We ran GGA-PBEsol on Sb substituting for Nb in WC-type NbN [P-6m2] (1 in 18) and found that its substitution energy E_sub is 5.30 eV.